compound  system  theory  remark  EB(Mo 3d5/2) (EF = 0, calibrated to one experimental line) [eV]  Mo 3d5/2 relative binding energy (substrate line set to zero) [eV]
clean Mo(110) surface  surface Mo atom (bonded to 10 Mo, and to 2 C of the adsorbate; level with the adsorbate-free surface's top heavy atom) beside the adsorbed product of the step Mo(CO)6 → Mo(CO)5* + CO*, surface coverage 0.89 nm⁻²  RPBE ΔSCF on r²SCAN+rVV10 geometries  its lab check passed, but had no case like this; the product may have lower forms  227.58  -0.32